Simulation summary

Ba2Sr2Co2Fe2O9 [P4/mmm, tetragonal] by r2SCAN → total magnetic moment per atom 0.00 μB/atom